Simulation summary

*CHCCH + *O → *CHCC + *OH on Mo(321)
functional: optB88-vdW//rev-vdW-DF2
remark: not checked against measurements
energy change of the surface reaction, each species adsorbed on its own: 0.25 eV

CHCHCHC(ads) → CCHCHC(ads) + H(ads) on the Ru(0001) surface
functional: RPBE//rev-vdW-DF2
remark: not checked against measurements
energy change of the surface reaction, each species adsorbed on its own: -0.23 eV